{"formula": "CePa3Se8", "sg": "R-3m", "xc": "r2SCAN+rVV10", "site-resolved magnetic moment (Ce) [Bohr magnetons]": 0.97}